## orthorhombic Co1 Fe1 Ni1 (001) surface in Pnma, film thickness 3.7 Å
PBEsol+DMFT results
largest persistent d-electron local moment in the paramagnet: 2.766 μB
largest instantaneous d-shell moment m_inst: 2.900 μB

## monoclinic Ca2 F8 Rh1 (001) surface in C2/m, film thickness 12.7 Å
r2SCAN+D3(BJ) results
specific surface energy: 0.61 J m-2

## orthorhombic Ge1 Si2 Sn1 Zr6 in Amm2
N12 results
density of states within about 0.4 eV of the Fermi energy: 0.732 states/eV per atom
mixing energy relative to Zr3GeSi and Zr3SnSi in the Cmmm structure: 8.435 meV/atom

## monoclinic Pt1 Zn3 in C2/m, neutral Pt on the Zn site (Pt_Zn) (site 3 of 3), Pt-rich environment, 32 atoms per supercell
PET-MAD-S 1.6 (machine-learned potential) results
formation energy: -1.29 eV

## Se6 Sn2 Te1, 2D sheet
r2SCAN results
E_vac − E_CBM: 5.05 eV

## YInO3 in P63cm, S substituting for O (site 3 of 4), 1 in 18
HSE06 results
energy of substitution: 3.57 eV

## MnP-type palladium monosilicide, Pd-site Ni (Ni_Pd), 1 in every 16 substituted
PBEsol results
density of states within about 0.4 eV of the Fermi energy: 0.277 states/eV per atom

## Ba2NiB2O6 in C2/m
AM05 results
largest atomic spin magnetic moment: 1.591 μB

## tetragonal Ir2 Ti2 Y1 in I4/mmm
r2SCAN results
density of states within about 0.2 eV of the Fermi energy: 0.940 states/eV per atom

## Hf2Au2In in P42/mnm, (101) surface, 10.2 Å film
HSE06 results
computed band gap: 0.00 eV

## hexagonal Ca1 Cu1 In1 (10-10) surface in P-62m, film thickness 12.7 Å
r2SCAN+SOC results
remark: doubtful: it includes the strain energy of another functional's geometry
specific surface energy: 0.95 J m-2

## trigonal O6 Pd2 Zr1 in P-31m, Pd-site Pt (Pt_Pd), 1 in every 6 substituted
HSE06 results
energy of substitution: -0.67 eV

## monoclinic Cd3 Li1 O4 Rb1 (010) surface in Cm, film thickness 7.3 Å
GAM results
remark: doubtful: it includes the strain energy of another functional's geometry
specific surface energy: 0.67 J m-2

## trigonal Ag1 S6 Ti3 in P-31c
r2SCAN results
lattice parameter a: 5.951 Å
unit-cell parameter c: 12.78 Å

## MgY2HfO6 in R3, neutral Y-on-Hf antisite, 40-atom cell
r2SCAN-L results
cell spin magnetic moment: 1 μB
largest atomic spin magnetic moment: 0.113 μB

## tetragonal Ag1 La1 Pd1 Sn2 (100) surface in P4/nmm, film thickness 6.8 Å
rMS-RPBEl results
remark: doubtful: it includes the strain energy of another functional's geometry
specific surface energy: 0.98 J m-2